## bilayer of boron phosphide on MoSSe (S-Mo-Se from the bottom) with its upper layer shifted 5/6 of the cell's long diagonal from AbA Ab stacking, sites lettered from the bottom, anions in capitals, strained to a common lattice, AbA Bc is at 1/3
r2SCAN+rVV10 results
remark: not checked against measurements
energy relative to AbA Bc stacking: 39.26 meV per unit cell
interlayer spacing between the facing atomic planes: 3.743 Å
electrostatic potential step (vacuum above minus below): 851.4 mV